First-principles data

| formula | symmetry | case | method | remark | result |
|---|---|---|---|---|---|
| SrZn<sub>2</sub>Ga<sub>2</sub> | P4/nmm | - | DFT (PBEsol) | - | DOS near E<sub>F</sub> (about ±0.2 eV) 0.352 states/eV per atom |
| CoCuSbP | P3m1 | +2% (11-20) biaxial strain, out-of-plane dimension fixed | DFT (PBE) | - | DOS near E<sub>F</sub> (about ±0.2 eV) 0.551 states/eV per atom; average v<sub>F</sub> 4.790 10⁵ m/s; strain energy E<sub>s</sub> 8.309 meV/atom; mean biaxial stress (tension positive) 4.035 GPa |
| Sn<sub>2</sub>CGe | P3m1 | +2% strain along the [0001] axis, no transverse cell relaxation | DFT (PBEsol) | - | DOS near E<sub>F</sub> (about ±0.2 eV) 0.273 states/eV per atom; average v<sub>F</sub> 4.037 10⁵ m/s |
| Y<sub>6</sub>AuCd | Pm-3 | under 6 GPa | DFT (PBE) | - | DOS near E<sub>F</sub> (about ±0.2 eV) 1.402 states/eV per atom |
| FePtNi | P3m1 | - | DFT (PBEsol) | - | DOS near E<sub>F</sub> (about ±0.2 eV) 0.841 states/eV per atom; average v<sub>F</sub> 4.113 10⁵ m/s; spin polarization near E<sub>F</sub> -57.75 %; largest on-site spin moment 2.806 μB |
| RuZrS<sub>4</sub> | Cmmm | under 2.5 GPa | DFT (PBEsol) | - | DOS near E<sub>F</sub> (about ±0.2 eV) 0.606 states/eV per atom |
| MgW | Cmmm | (001) in-plane biaxial strain of +0.75% | DFT (PBEsol) | - | DOS near E<sub>F</sub> (about ±0.2 eV) 0.552 states/eV per atom; average v<sub>F</sub> 4.993 10⁵ m/s; strain energy E<sub>s</sub> 2.157 meV/atom; mean biaxial stress (tension positive) 2.953 GPa |
| Ga<sub>2</sub>Al<sub>2</sub>N<sub>3</sub>As | P3m1 | +3.6% shear deformation between [0001] and [1-100] | SCAN | doubtful: the average over energy may be far from the value at the Fermi level itself, and can even change the other way | DOS near E<sub>F</sub> (about ±0.2 eV) 0.100 states/eV per atom |